First-principles data

Task: estimate the DFT (r2SCAN) result for a self-trapped hole polaron in rhombohedral sodium barium tantalum oxide (NaBa3TaO6) in R-3c, No. 167.
Answer: energy gain upon self-trapping 0.68 eV, energy level above the valence band maximum 1.92 eV and distortion energy E_dist 1.24 eV

Q: What does DFT (r2SCAN) give for an electron trapped by its own lattice distortion in monoclinic TiGeO4 in P21/c, No. 14?
A: The energy gain upon self-trapping is 0.13 eV, the energy level below the conduction band minimum is 0.76 eV, the distortion energy E_dist is 0.63 eV and the migration barrier is 0.10 eV.

Q: What does r2SCAN+rVV10 give for an electron trapped by its own lattice distortion in monoclinic Nb2OF8 in P2/c, No. 13?
A: The energy gain upon self-trapping is 0.87 eV, the energy level below the conduction band minimum is 2.07 eV and the distortion energy E_dist is 1.20 eV.

Task: estimate the DFT (r2SCAN) result for a self-trapped electron in CaGeSiO5 in C2/c.
Answer: energy gain upon self-trapping 0.30 eV, energy level below the conduction band minimum 1.99 eV, distortion energy E_dist 1.69 eV and migration barrier 0.29 eV

Q: What does r2SCAN+rVV10 give for a self-trapped hole polaron in monoclinic diselenium pentoxide (Se2O5) in P21/c, No. 14?
A: The energy gain upon self-trapping is 0.74 eV, the energy level above the valence band maximum is 2.14 eV and the distortion energy E_dist is 1.40 eV.

Task: estimate the DFT (r2SCAN) result for an electron trapped by its own lattice distortion in triclinic Pb6B10O21 in P-1, No. 2.
Answer: energy gain upon self-trapping 0.71 eV, energy level below the conduction band minimum 1.98 eV and distortion energy E_dist 1.27 eV

Task: estimate the DFT (r2SCAN) result for a self-trapped electron in Ba(NO3)Cl in Pnma.
Answer: energy gain upon self-trapping 1.30 eV, energy level below the conduction band minimum 3.06 eV, distortion energy E_dist 1.76 eV and migration barrier 0.54 eV

Task: estimate the DFT (r2SCAN) result for an electron trapped by its own lattice distortion in monoclinic dipotassium tetrathionate (KS2O3) in Cc, No. 9.
Answer: energy gain upon self-trapping 2.16 eV, energy level below the conduction band minimum 4.17 eV, distortion energy E_dist 2.01 eV and migration barrier 0.91 eV

Task: estimate the DFT (r2SCAN) result for a self-trapped electron in zircon-type ScPO4 in I41/amd.
Answer: energy gain upon self-trapping 0.70 eV, energy level below the conduction band minimum 1.55 eV, distortion energy E_dist 0.85 eV and migration barrier 0.23 eV

Task: estimate the DFT (r2SCAN) result for an electron trapped by its own lattice distortion in monoclinic rubidium sodium aluminum fluoride (Rb2NaAl6F21) in C2, No. 5 (remark: By its imaginary polar vibration the perfect crystal would distort at 0 K, and these numbers are for the undistorted form).
Answer: energy gain upon self-trapping 0.14 eV, energy level below the conduction band minimum 5.17 eV and distortion energy E_dist 5.03 eV

Q: What does DFT (r2SCAN) give for an electron trapped by its own lattice distortion in monoclinic indium aluminum nitride (InAl7N8) in Cm, No. 8 (remark: no self-trapped carrier was found)?
A: The energy gain upon self-trapping is 0.00 eV.

Task: estimate the r2SCAN+rVV10 result for an electron trapped by its own lattice distortion in rhombohedral MgGeTe2 in R-3m, No. 166 (remark: no self-trapped carrier was found).
Answer: energy gain upon self-trapping 0.00 eV

Q: What does DFT (r2SCAN) give for a self-trapped hole polaron in tetragonal BaZnPF in P4/nmm, No. 129 (remark: no self-trapped carrier was found)?
A: The energy gain upon self-trapping is 0.00 eV.

Q: What does DFT (r2SCAN) give for a self-trapped electron in RbYO2 in R-3m (remark: no self-trapped carrier was found)?
A: The energy gain upon self-trapping is 0.00 eV.

Q: What does DFT (r2SCAN) give for an electron trapped by its own lattice distortion in tetragonal silver gallium aluminum sulfide (Ag2GaAlS4) in I-4, No. 82 (remark: no self-trapped carrier was found)?
A: The energy gain upon self-trapping is 0.00 eV.

Task: estimate the r2SCAN+rVV10 result for an electron trapped by its own lattice distortion in monoclinic rubidium actinium bismuth sulfide (Rb3Ac2BiS6) in C2/m, No. 12 (remark: no self-trapped carrier was found).
Answer: energy gain upon self-trapping 0.00 eV

Task: estimate the DFT (r2SCAN) result for a self-trapped hole polaron in triclinic NaCa2Si3O8(OH) in P-1, No. 2.
Answer: energy gain upon self-trapping 1.15 eV, energy level above the valence band maximum 2.47 eV, distortion energy E_dist 1.32 eV and migration barrier 0.43 eV

Q: What does r2SCAN+rVV10 give for an electron trapped by its own lattice distortion in orthorhombic cesium terbium zinc selenide (CsTbZnSe3) in Cmcm, No. 63 (remark: no self-trapped carrier was found)?
A: The energy gain upon self-trapping is 0.00 eV.

Task: estimate the r2SCAN+rVV10 result for a self-trapped hole in Ba2GeP2 in P21/c (remark: no self-trapped carrier was found).
Answer: energy gain upon self-trapping 0.00 eV

Task: estimate the r2SCAN+rVV10 result for a self-trapped hole polaron in rhombohedral strontium calcium arsenide (SrCa8As6) in R-3, No. 148 (remark: no self-trapped carrier was found).
Answer: energy gain upon self-trapping 0.00 eV

Q: What does DFT (r2SCAN) give for a self-trapped hole in Ca2BiO2(AsO4) in Cmc21?
A: The energy gain upon self-trapping is 0.53 eV, the energy level above the valence band maximum is 1.24 eV, the distortion energy E_dist is 0.71 eV and the migration barrier is 0.03 eV.

Task: estimate the DFT (r2SCAN) result for an electron trapped by its own lattice distortion in tetragonal KNaLaNbO5 in P4/nmm, No. 129.
Answer: energy gain upon self-trapping 0.66 eV, energy level below the conduction band minimum 1.85 eV, distortion energy E_dist 1.19 eV and migration barrier 0.42 eV

Task: estimate the r2SCAN+rVV10 result for an electron trapped by its own lattice distortion in orthorhombic caesium selenocyanate (CsSeCN) in Pnma, No. 62.
Answer: energy gain upon self-trapping 1.35 eV, energy level below the conduction band minimum 3.63 eV and distortion energy E_dist 2.28 eV

Q: What does r2SCAN+rVV10 give for a self-trapped hole polaron in orthorhombic magnesium mercury selenide (Mg3HgSe4) in Pmn21, No. 31?
A: The energy gain upon self-trapping is 0.11 eV, the energy level above the valence band maximum is 0.98 eV and the distortion energy E_dist is 0.87 eV.

Q: What does DFT (r2SCAN) give for a self-trapped hole in Zn2TaN3 in Cmc21 (remark: no self-trapped carrier was found)?
A: The energy gain upon self-trapping is 0.00 eV.

Task: estimate the DFT (r2SCAN) result for a self-trapped electron in CaSc2O4 in Cmcm (remark: no self-trapped carrier was found).
Answer: energy gain upon self-trapping 0.00 eV

Task: estimate the DFT (r2SCAN) result for an electron trapped by its own lattice distortion in 3C-carborundum in F-43m, No. 216 (remark: no self-trapped carrier was found).
Answer: energy gain upon self-trapping 0.00 eV

Q: What does DFT (r2SCAN) give for a self-trapped hole in Cu2Ga2Se3S in C2 (remark: no self-trapped carrier was found)?
A: The energy gain upon self-trapping is 0.00 eV.

Task: estimate the r2SCAN+rVV10 result for a self-trapped hole polaron in hexagonal gallium monosulfide (GaS) in P-6m2, No. 187 (remark: no self-trapped carrier was found).
Answer: energy gain upon self-trapping 0.00 eV

Q: What does r2SCAN+rVV10 give for a self-trapped hole in AgGaTeSe in Cc (remark: no self-trapped carrier was found)?
A: The energy gain upon self-trapping is 0.00 eV.

Task: estimate the DFT (r2SCAN) result for a self-trapped hole polaron in orthorhombic silver metasilicate (Ag2SiO3) in P212121, No. 19.
Answer: energy gain upon self-trapping 0.23 eV, energy level above the valence band maximum 0.74 eV, distortion energy E_dist 0.51 eV and migration barrier 0.11 eV

Q: What does r2SCAN+rVV10 give for an electron trapped by its own lattice distortion in tetragonal In2AsP in I-42d, No. 122 (remark: no self-trapped carrier was found)?
A: The energy gain upon self-trapping is 0.00 eV.